Simulation summary

According to r2SCAN+rVV10, the reaction O-H* + Si2Cl6 → O-Si(SiCl3)Cl2* + HCl on methylated amorphous SiO2 (a model of SiOCH), with 2.8 Si-CH3 and 1.4 OH per nm² (1.45 nm² cell) (remark: one patch of a glass that a learned potential made; the slab may have a lower form) has a Bader charge of the reacting O atom at the transition state of -1.57 e, a Bader charge of the reacting H atom at the transition state of 0.63 e, a Bader charge of the reacting Si atom at the transition state of 2.20 e and a Bader charge of the reacting Cl atom at the transition state of -0.67 e.